{"compound": "amorphous HfO2 with 6.7 OH groups/nm²", "system": "C atom (bonded to 3 H and N; one of 3 alike) of intact adsorbed NMe3, surface coverage 0.84 nm⁻²", "method": "PBEsol ΔSCF on r2SCAN+rVV10 geometries", "remark": "its lab check passed, but had no case like this; one small patch, and a learned potential made the glass", "C 1s core-electron binding energy (CEBE) from the adsorbate-free substrate's vacuum level on a scale anchored to one measured line [eV]": 290.26}
{"compound": "dehydrated amorphous SiO2 surface exposing strained silicon atoms and bearing 1.4 free OH groups per square nanometer", "system": "C atom (bonded to 3 H and C; one of 2 alike) of intact adsorbed acetylacetone (enol), surface coverage 0.69 nm⁻²", "method": "HSE06 ΔSCF on r2SCAN+rVV10 geometries", "remark": "its lab check passed, but had no case like this; one small patch, and a learned potential made the glass; the surface is metastable, as it has a lower form; at best metastable, as a reacted form is lower", "C 1s core-electron binding energy (CEBE) from the adsorbate-free substrate's vacuum level on a scale anchored to one measured line [eV]": 291.37}
{"compound": "clean Ru(0001) surface", "system": "C atom (bonded to 3 H and C) of intact adsorbed BuOH, surface coverage 0.99 nm⁻²", "method": "PBEsol ΔSCF on r2SCAN+rVV10 geometries", "remark": "its lab check passed, but had no case like this", "C 1s binding energy (referenced to the Fermi level, calibrated to one measured line) [eV]": 284.30}
{"compound": "amorphous Al2O3 with 7.2 OH groups/nm²", "system": "C atom (bonded to H, N and C; one of 2 alike) of intact adsorbed pyridine, surface coverage 0.90 nm⁻²", "method": "r2SCAN ΔSCF on r2SCAN+rVV10 geometries", "remark": "one small patch, and a learned potential made the glass; the surface is metastable, as it has a lower form; less sure, as electrons probably drifted into a level that the hole pulls down", "C 1s core-electron binding energy (CEBE) from the adsorbate-free substrate's vacuum level on a scale anchored to one measured line [eV]": 291.58}